Simulation summary

With MACE-MPA-0 (machine-learned potential), we obtain for TaNb3N4 [C2] (+2.25% shear, axes [100] and [001]) an energy relative to the unstrained cell of 3.426 meV/atom and a shear stress of 4.483 GPa.
As measured, WO3 (P21/c) has a bulk modulus of 27 GPa. Calculations on WO3 [P4/nmm] with DFT (PBE) yield a bulk modulus of 156 GPa.